Computed values

rev-vdW-DF2 gives CH₃OH on CO-precovered Mo(110) (7.1 CO/nm²) (1.12 nm² cell) a shortest O-Mo distance (adsorbate O, surface Mo) of 2.18 angstrom, a longest C-H bond length in the adsorbate of 1.10 angstrom, an adsorbate C–O bond length of 1.45 angstrom and an adsorbate O–H bond length of 1.00 angstrom.